Simulation summary

crystal; space group; case; functional; remark; result; experiment
(104)-oriented tetragonal Dy₅Zn₃ surface; P4/mmm, no. 123; -; r2SCAN; -; specific surface energy 1.09 J/m2; -
(112̄)-oriented monoclinic Ce₂Cu₂Zn surface; C2/m, no. 12; -; RPBE; -; "hydrogen adsorption energy calculated with the RPBE functional -0.452 eV; adsorption energy of CO calculated with the RPBE functional -2.04 eV; RPBE-calculated ΔE_ads(H) − ΔE_ads(CO) 1.59 eV"; -
monoclinic Cu₁₀Hg₃Cd₂Sn₅S₂₀; C2, no. 5; -; r2SCAN; -; compression modulus 71 GPa; -
cubic BaZrO3; Pm-3m; (100) surface; band alignment (HSE06, as a correction to r²SCAN+rVV10); from the mean of two faces 1.6 eV apart; "HSE06 driving force for photocatalytic H₂ evolution at pH 7 3.30 eV; depth of the valence band edge below the water oxidation level at pH 7 with the HSE06 hybrid functional 0.18 eV; limiting overpotential available for splitting neutral water on the most stable crystal face at the HSE06 level 0.18 eV"; -
filled skutterudite LaRu₄Sb₁₂; -; -; r2SCAN; -; "density 8.18 g/cm3; energy relative to competing phases -28 meV/atom; atomisation energy per atom 3.92 eV per atom; DOS(E_F) 0.49 per eV per atom"; -
orthorhombic SmPtGe₂; Immm, no. 71; -; r2SCAN; -; volume 19.8 A^3/atom; -
monoclinic Ag₂HgGeTe₂S₂; C2, no. 5; Bi dopant on a Ge site; the study of a defect (r²SCAN+rVV10, against HSE06's band edges); -; mid-gap defect formation energy in the most favourable chemical-potential limit 1.10 eV; -
(110)-oriented cubic ZrCu₄Ag surface; F4̄3m, no. 216; -; PBEsol; -; work function φ 4.55 eV; -
(100)-oriented tetragonal SrAg₄In₈ surface; I4/mmm, no. 139; -; r2SCAN; -; specific surface energy 0.50 J/m2; -
cubic Fe₃Ir₁₃; Im3̄m, no. 229; -; r2SCAN; the magnetic order is undecided; net magnetization 0.21 μB/atom; -
monoclinic Co₈Zn₄Ga₃Ge; C2/m, no. 12; -; r2SCAN; -; net magnetization 0.00 μB/atom; -
MgAl2O4; P21/c; -; r2SCAN; -; formation energy from the elements -3.13 eV per atom; MgAl2O4 (spinel, Fd-3m): formation enthalpy -3.4053 eV/atom
rhombohedral Mg₂Fe₂ZrTi(PO₄)₆; R3, no. 146; -; r²SCAN+U; -; "highest magnetic moment on any atom 4.02 Bohr magnetons; magnetization 0.00 T; energy of the lowest non-ferromagnetic order relative to the ferromagnetic state -16 meV per magnetic atom"; -
NbVP; Pnma; -; r²SCAN+rVV10; -; net magnetization 0.00 μB/atom; -
MnGa; R-3m; (11-20) surface; RPBE; -; nitrogen adsorption energy calculated with the RPBE functional -1.15 eV; -
Ga2BiP; I-42d; interstitial F; r²SCAN+rVV10; -; "volume change on inserting one F atom 5.7 Å^3; change in the cell's net magnetic moment due to a single fluorine interstitial 0.00 Bohr magnetons"; -
orthorhombic Sc₄HfN₅; Immm, no. 71; S at an interstitial site; r2SCAN; with one N atom pushed out of its site; "S binding energy (one added atom) -6.08 eV; volume change on inserting one S atom 20.9 Å^3"; -
TlAg23S8F8; P1; -; HSE06; -; computed VBM–CBM gap 1.34 eV; -
zinc-blende PbTe; F4̄3m, no. 216; -; HSEsol; -; "computed lowest direct bandgap 1.54 eV; density 5.95 g/cm3"; "PbTe (Fm-3m): density 8.16 g/cm³ (300 K); PbTe (rocksalt, Fm-3m): smallest direct gap 0.32 eV (300 K)"
monoclinic Ba₂ZnSi₂O₇; C2/c, no. 15; -; r²SCAN+rVV10; -; "vertical energy gap from the conduction band edge to the next band up 1.01 eV; smallest separation ΔE_min to the next band for near-edge hole states 0.02 eV; effective hole mass m_h* along the direction of smallest mass 2.03 m_0; maximum eigenvalue of the hole effective-mass tensor 13.27 m_0; energy separation between the VBM and the opposite-spin valence band edge 0.00 eV; splitting between the top two valence bands at the VBM 0.14 eV"; -
Al2BiP; I-42d; Co on Al's site; r²SCAN+rVV10, against HSE06's band edges; -; "acceptor CTL w.r.t. VBM 0.30 eV; distance of the deepest charge transition level from the closer band edge 0.30 eV"; -
monoclinic HoCl₂F; C2/c, no. 15; -; r²SCAN+rVV10; -; formation energy from the elements -3.31 eV per atom; -
monoclinic NiWO₄; -; -; r²SCAN+U; -; lowest zone-centre optical mode frequency 99 cm-1; -
CePd2Al; Pnma; -; r2SCAN; -; "degree of elongation of the equilibrium particle shape 1.15; equilibrium crystal shape (ECS) flatness 1.02; area fraction of the dominant facet family in the Wulff shape 25 %; area-averaged γ of the equilibrium crystal shape (ECS) 1.223 J/m2; 5 nm particle formation energy -0.681 eV per atom; Wulff shape sphericity Ψ 0.96"; -